First-principles data

Compound; Space group; Theory; Magnetic moment [μB per atom]
Ta₂VSe₂S₄; Cm; r2SCAN+rVV10; 0.00